{"formula": "melt-quenched amorphous InGaZnO4 (quench rate 3 K/ps)", "case": "O atom (bonded to 1 In, 1 Ga and 1 Zn; to 1 Ga and 3 Zn without the defect; 1.67 Å from the defect) at interstitial H (charge -1; as a hydroxyl; nearest metals Ga at 2.4 Å, Zn at 2.5 Å, Ga at 2.5 Å, Zn at 2.7 Å and Zn at 2.8 Å)", "xc": "r2SCAN", "remark": "such values missed their lab check; a learned potential made the glass; it may ionize in a larger cell; metals trap two of the electrons, and in HSE06 such forms are almost never as stable as charge +1; includes a lasting rearrangement of the glass", "quadrupole coupling C_Q of ¹⁷O [MHz]": 3.76, "field-gradient asymmetry η": 0.42}